Simulation summary

Compound & Symmetry & System & Method & Remark & Result \\
\hline
Cu & Fm$\bar{3}$m & atomic selenium adsorbed on the (111) surface, unreconstructed stepped (332) slab, type-B close-packed step edge with a triangular microfacet, terraces 11.7 Å across, 7.6 Å of step per Se atom & RPBE on rescaled PBEsol geometries & not checked against measurements & binding energy to the step (from its best terrace site to its best step site, positive if it gathers at steps) 0.22 eV; change in the step energy per length (on moving the Se from the terrace to the step) -28 meV/Å; log10 of the ratio of its best step site's occupancy to its best terrace site's (dilute Boltzmann estimate at 25 °C) 3.6; log10 of the ratio of its best step site's occupancy to its best terrace site's (dilute Boltzmann estimate at 200 °C) 2.3; log10 of the ratio of its best step site's occupancy to its best terrace site's (dilute Boltzmann estimate at 400 °C) 1.6 \\
Ru & P6$_{3}$/mmc & Sn solute atom at the (0001) surface, type-B close-packed step (triangular microfacet) of the unreconstructed (01$\bar{1}$9) vicinal face, alternating A and B steps at a mean spacing of 10.5 Å, Sn coverage of one per 8.1 Å of step & DFT-PBEsol & not checked against measurements & binding energy to the step (from its best terrace site to its best step site, positive if it gathers at steps) 0.37 eV; change in the step energy per length (on moving the Sn from the terrace to the step) -46 meV/Å; log10 of the ratio of its best step site's occupancy to its best terrace site's (dilute Boltzmann estimate at 25 °C) 6.3; log10 of the ratio of its best step site's occupancy to its best terrace site's (dilute Boltzmann estimate at 200 °C) 4.0; log10 of the ratio of its best step site's occupancy to its best terrace site's (dilute Boltzmann estimate at 400 °C) 2.8 \\